Formula & System & Theory & Electron effective mass m* [m_e] \\
\hline
orthorhombic GeSe & ε_[001] = -3%, uniaxial & MS2 & 0.23 \\